DFT results

With HSE06, we obtain for Ba2MgS3 in Pnma a calculated band gap of 3.21 eV.